Calculated properties

At the HISS level, a nickel-on-boron substitution in BN (boron nitride) in F-43m (total magnetic moment 3 μB for q = 0 and 2 μB for q = -1) (remark: such values missed their lab check) shows a FWHM at 0 K of the luminescence from electron capture by a centre of charge 0 of 0.54 eV and a luminescence band width at 0 K for capture of a hole by the defect with charge -1 of 0.52 eV.

According to HISS, Mn on Al's site in alpha-Al2O3 in R-3c (net spin 4 μB at charge 0 and 5 μB at charge -1) (remark: such values missed their lab check) has a FWHM at 0 K of the luminescence from electron capture by a centre of charge 0 of 0.83 eV.

At the r2SCAN level, Cd on Ga's site next to Cd on Ga's site in wurtzite GaN in P63mc (net spin 2 μB at charge 0 and 1 μB at charge -1) (remark: such values missed their lab check) shows a FWHM at 0 K of the luminescence from electron capture by a centre of charge 0 of 0.28 eV.

At the HSE06 level, C on O's site in hexagonal La2O3 in P-3m1 (net spin 1 μB at charge +3 and 2 μB at charge +2, in a metastable form at charge +3) (remark: one charge is never the lowest (negative U); such values missed their lab check) shows a FWHM at 0 K of the luminescence from electron capture by a centre of charge +3 of 0.48 eV.

At the r2SCAN level, a vanadium-on-silicon substitution next to a missing carbon atom in 4H-carborundum (C at the h site, Si at the k site, total moment 0 μB for q = -1 and 1 μB for q = -2, metastable geometry for q = -1) (remark: may be a broken-symmetry spin state; such values missed their lab check) shows a luminescence band width at 0 K for capture of a hole by the defect with charge -2 of 0.35 eV.

According to DD-r2SCAN, a hafnium-on-indium substitution next to a tungsten-on-indium substitution in InGaZnO4 (indium gallium zinc oxide) in P2/m (ordered cation arrangement, In site with 6 O at 2.19 Å average plus In site with 6 O at 2.19 Å average, magnetization 1 μB in charge state +3, 2 μB in charge state +2, metastable geometry in charge state +3) (remark: the pair isn't bound at some charges; such values missed their lab check) has a luminescence band width at 0 K for capture of a hole by the defect with charge +2 of 0.47 eV.

According to HISS, a barium-on-hafnium substitution next to a tantalum-on-hafnium substitution in m-hafnium dioxide (total magnetic moment 0 μB for q = -1 and 1 μB for q = -2) (remark: the host also self-traps holes; such values missed their lab check) has a luminescence band width at 0 K for capture of a hole by the defect with charge -2 of 0.51 eV.

At the HISS level, Pt on Ti's site in rutile TiO2 in P42/mnm (net spin 0 μB at charge 0 and 1 μB at charge -1) (remark: depends on the cell's size; the host also self-traps holes; such values missed their lab check) shows a luminescence band width at 0 K for capture of a hole by the defect with charge -1 of 0.71 eV.

According to HISS, a substitutional platinum atom next to a substitutional selenium atom in Si (elemental silicon) (total magnetic moment 0 μB for q = +2 and 1 μB for q = +1) (remark: such values missed their lab check) has a FWHM at 0 K of the luminescence from electron capture by a centre of charge +2 of 0.13 eV and a luminescence band width at 0 K for capture of a hole by the defect with charge +1 of 0.13 eV.

At the r2SCAN level, antisite arsenic on the gallium sublattice next to a missing gallium atom in GaAs (gallium(III) arsenide) (total magnetic moment 1 μB for q = 0 and 0 μB for q = -1) (remark: depends on the cell's size; such values missed their lab check) shows a FWHM at 0 K of the luminescence from electron capture by a centre of charge 0 of 0.10 eV and a luminescence band width at 0 K for capture of a hole by the defect with charge -1 of 0.08 eV.

At the r2SCAN level, a substitutional yttrium atom in C (carbon) in Fd-3m (total magnetic moment 1 μB for q = 0 and 0 μB for q = -1) (remark: such values missed their lab check) shows a FWHM at 0 K of the luminescence from electron capture by a centre of charge 0 of 0.21 eV.

According to HISS, P on Ge's site next to a vacancy of Ge in diamond-cubic Ge in Fd-3m (net spin 0 μB at charge -1 and 1 μB at charge -2) (remark: the spin is unsure; such values missed their lab check) has a FWHM at 0 K of the luminescence from electron capture by a centre of charge -1 of 0.09 eV and a luminescence band width at 0 K for capture of a hole by the defect with charge -2 of 0.06 eV.

According to DD-r2SCAN, Zr on Y's site in cubic Y2O3 in Ia-3 (on the Y site with 6 O neighbours at a mean 2.28 Å, net spin 0 μB at charge +1 and 1 μB at charge 0, in a metastable form at charge +1) (remark: the host also self-traps holes; such values missed their lab check) has a luminescence band width at 0 K for capture of a hole by the defect with charge 0 of 0.59 eV.

At the HISS level, S on O's site next to a vacancy of Ga in β-Ga2O3 in C2/m (on the Ga site with 4 O neighbours at a mean 1.84 Å and the O site with 3 Ga neighbours at a mean 1.91 Å, net spin 1 μB at charge -2 and 0 μB at charge -3) (remark: one charge is never the lowest (negative U); such values missed their lab check) shows a FWHM at 0 K of the luminescence from electron capture by a centre of charge -2 of 0.52 eV.

According to DD-r2SCAN, a carbon-on-oxygen substitution in ordered Hf0.5Zr0.5O2 in Pc (O position, neighbour shell 2 Hf + 2 Zr averaging 2.19 Å, spin moment 1 μB at q = -1, 0 μB at q = -2) (remark: one charge is never the lowest (negative U); the host also self-traps holes; such values missed their lab check) has a luminescence band width at 0 K for capture of a hole by the defect with charge -2 of 0.50 eV.

At the r2SCAN level, a tin-on-zinc substitution in ZnSe (zinc(II) selenide) (total magnetic moment 1 μB for q = +1 and 0 μB for q = 0) (remark: such values missed their lab check) shows a FWHM at 0 K of the luminescence from electron capture by a centre of charge +1 of 0.20 eV and a luminescence band width at 0 K for capture of a hole by the defect with charge 0 of 0.19 eV.

At the HSE06 level, a technetium-on-aluminum substitution in AlN (aluminium nitride) (total magnetization (μB): 4 for q = 0, 5 for q = -1, metastable minimum for q = 0) (remark: such values missed their lab check) shows a FWHM at 0 K of the luminescence from electron capture by a centre of charge 0 of 0.53 eV and a luminescence band width at 0 K for capture of a hole by the defect with charge -1 of 0.51 eV.

At the DD-r2SCAN level, a sulfur-on-oxygen substitution in rutile stannic oxide in P4_2/mnm (total magnetic moment 1 μB for q = +1 and 0 μB for q = 0) (remark: one charge is never the lowest (negative U); such values missed their lab check) shows a FWHM at 0 K of the luminescence from electron capture by a centre of charge +1 of 0.45 eV and a luminescence band width at 0 K for capture of a hole by the defect with charge 0 of 0.44 eV.

According to HISS, a palladium-on-zirconium substitution in monoclinic zirconium oxide (total magnetization (μB): 2 for q = +2, 1 for q = +1, metastable minimum for q = +1) (remark: the same atoms are lower as another defect; such values missed their lab check) has a FWHM at 0 K of the luminescence from electron capture by a centre of charge +2 of 0.49 eV.

According to DD-r2SCAN, a titanium-on-silicon substitution next to a missing nitrogen atom in beta-trisilicon tetranitride (3-fold Si-coordinated N site, mean distance 1.73 Å, total magnetic moment 0 μB for q = +3 and 1 μB for q = +2, metastable configuration for q = +2) (remark: it has rearranged away from the named sites; one charge is never the lowest (negative U); such values missed their lab check) has a FWHM at 0 K of the luminescence from electron capture by a centre of charge +3 of 0.55 eV and a luminescence band width at 0 K for capture of a hole by the defect with charge +2 of 0.55 eV.

According to HISS, interstitial tellurium in CdTe (cadmium(II) telluride) (total magnetic moment 1 μB for q = +1 and 0 μB for q = 0) (remark: such values missed their lab check) has a FWHM at 0 K of the luminescence from electron capture by a centre of charge +1 of 0.08 eV.

At the HSE06 level, antisite indium on the phosphorus sublattice in InP (indium(III) phosphide) (total magnetic moment 1 μB for q = -1 and 0 μB for q = -2) (remark: such values missed their lab check) shows a luminescence band width at 0 K for capture of a hole by the defect with charge -2 of 0.14 eV.

According to HISS, a bismuth-on-silicon substitution in Si2N2O (disilicon dinitride oxide) in Cmc2_1 (total magnetic moment 1 μB for q = 0 and 0 μB for q = -1) (remark: such values missed their lab check) has a FWHM at 0 K of the luminescence from electron capture by a centre of charge 0 of 0.50 eV and a luminescence band width at 0 K for capture of a hole by the defect with charge -1 of 0.52 eV.

According to HSE06, a nitrogen-on-oxygen substitution in zircon-type ZrSiO4 (total magnetization (μB): 1 for q = +2, 0 for q = +1, metastable minimum for q = +1) (remark: one charge is never the lowest (negative U); the same atoms are lower as another defect; such values missed their lab check) has a FWHM at 0 K of the luminescence from electron capture by a centre of charge +2 of 0.66 eV.